We ran PBEsol on the (110) surface of Cu [Fm-3m] (3.9 Å film) (remark: doubtful: it includes the strain energy of another functional's geometry) and found that its surface energy is 1.87 J/m². Experimentally, Cu (Fm-3m) has a mean surface energy of 1.72 J/m² (at melting point).